Simulation summary

r²SCAN gives cubic CdAg₂Th [Fm-3m] a total magnetic moment per atom of 0.00 μB per atom.